Simulation summary

formula & space group & theory & result \\
\hline
SSeTe2W2 & #1 & r2SCAN+D3(BJ) & density 8.834 g/cm³; mean distance to the nearest neighbour 2.527 Å; lattice constant a 6.720 Å; lattice constant b 6.722 Å; lattice constant c 7.938 Å; mean distance from Se to its 3 nearest neighbours 2.532 Å \\
In4O9Sr3 & #146 & HSE06 hybrid DFT & density 6.149 g/cm³; mean distance to the nearest neighbour 2.206 Å; lattice constant a 5.777 Å; lattice constant c 24.28 Å; mean distance from the In site to its 6 nearest neighbours 2.194 Å \\